Calculated properties

We ran OFR2 on PdFe15 (Pm-3m, no. 221) and found that its net magnetic moment is 2.32 μB per atom.

We ran GGA-PBEsol on B2AsBi (R3m, no. 160) (on the lattice of B2AsSb) and found that its elastic constant C33 is 309.4 GPa, its elastic constant C44 is 78.45 GPa, its Poisson's ratio (Hill average) is 0.240, its longitudinal speed of sound in a polycrystal is 5.621 km/s, its transverse speed of sound in a polycrystal is 3.287 km/s and its elastic Debye temperature is 433.6 K.

We ran PET-OMAD-S (machine-learned potential) on CaPdAl6 (P4/mmm, no. 123) (remark: without LO-TO splitting) and found that its highest zone-center phonon frequency is 398 cm⁻¹.

We ran r2SCAN meta-GGA on SrIr2B2 (Fddd, no. 70) (+4.5% biaxial strain in the (001) plane, other dimensions held) and found that its density of states within about 0.2 eV of the Fermi level is 0.192 states/eV per atom and its mean in-plane stress, positive in tension is 14.53 GPa.

We ran GGA-PBEsol on Cr3FeS4 (I-42m, no. 121) (on the lattice of Cu3FeS4) (remark: doubtful) and found that its net magnetic moment is 0.91 μB per atom.

When CoPdGeSi3 (R3m, no. 160) is calculated with r2SCAN meta-GGA, the bulk modulus is 146 GPa.

When LaMnIn5 (P4/mmm, no. 123) is calculated with GGA-PBEsol, the net magnetic moment is 0.38 μB per atom.

We ran PET-OMat-S (machine-learned potential) on Cs5LiSbAs (R3m, no. 160) and found that its shear modulus (Hill average) is 4.27 GPa, its Young's modulus (Hill average) is 11.31 GPa, its elastic constant C11 is 19.72 GPa, its elastic constant C12 is 9.86 GPa, its elastic constant C13 is 3.27 GPa and its elastic constant C33 is 24.73 GPa.

When C13H9NSe (P2_12_12_1, no. 19) (at 1 GPa) is calculated with HSE06+D3(BJ), the computed band gap is 3.15 eV.

We ran r2SCAN meta-GGA on Zr4Ti2BSb2 (Amm2) (+2% biaxial strain in the (100) plane) and found that its lattice constant a is 3.688 Å, its lattice constant b is 12.93 Å, its lattice constant c is 7.454 Å, its density is 6.680 g/cm³, its mean distance to the nearest neighbour is 2.701 Å and its shortest distance from Zr to its first shell of neighbours is 2.565 Å.

When Fe4Co3Ni (Pmmm, no. 47) is calculated with GAM, the net magnetic moment is 2.27 μB per atom.

When KSc2I6 (P-31m, no. 162) is calculated with PET-OMat-S (machine-learned potential), the volume is 44.2 Å³ per atom.

We ran GGA-PBEsol on Ti3TaRu3Co (P4mm, no. 99) and found that its density of states within about 0.2 eV of the Fermi level is 0.574 states/eV per atom, its spin polarisation near the Fermi level is 17.13 %, its largest spin moment on one atom is 1.131 μB, its magnetocrystalline anisotropy (positive for an easy axis) is -0.022 meV/atom, its magnetocrystalline anisotropy per volume (positive for an easy axis) is -0.250 MJ/m³ and its orbital moment of the most magnetic element is 0.077 μB.

We ran GW (G0W0 from HSE06) on Mg2AgGaSeS3 (Cm, no. 8) and found that its computed smallest direct gap is 3.692 eV.

We ran GGA-PBEsol on SrAg2SnS3Se (P2_1, no. 4) and found that its onset of strong absorption (10 per μm) is 1.816 eV, its reflectance at 589 nm is 30.04 %, its refractive index at 589 nm is 3.287, its extinction coefficient at 589 nm is 0.643, its refractive index at 193 nm is 1.821 and its extinction coefficient at 193 nm is 1.994.

When L12 ZrPt3 is calculated with DFT-LDA (remark: doubtful), the mean Fermi velocity is 3.842 10⁵ m/s.

We ran GGA-PBEsol on Ta8In (I4/mmm, no. 139) and found that its volume is 18.0 Å³ per atom.

When Zr6GaP2 (P-62m, no. 189) is calculated with r2SCAN+SOC, the formation energy is -0.96 eV per atom.

When C10H8As3O6V (C2) is calculated with r2SCAN+D3(BJ), the mean distance from the As site to its first shell of neighbours is 1.621 Å.

When chromous oxide (P-62m, no. 189) is calculated with r2SCAN meta-GGA (remark: not the ground state), the volume is 11.0 Å³ per atom.

We ran r2SCAN meta-GGA on In2B2PAs3 (Cm, no. 8) (+0.75% biaxial strain in the (010) plane) and found that its energy relative to the unstrained cell is 1.262 meV/atom and its mean in-plane stress, positive in tension is 1.425 GPa.

We ran PET-MAD-S 1.6 (machine-learned potential) on Cs2KRhF6 (Fm-3m) and found that its formation energy is -2.69 eV per atom.

We ran GGA-PBEsol on V2Ga3 (P-1) (remark: doubtful: it relaxed to a cell whose proportions differ from the given one's by over 8%) and found that its formation energy is -0.20 eV per atom.

When zirconium disilicide (Cmcm, no. 63) (+2.25% uniaxial strain along [100], other dimensions held) is calculated with r2SCAN meta-GGA, the computed band gap is 0.00 eV. In the lab, unstrained ZrSi2 (Cmcm) shows a band gap of 0 eV (metallic, no gap).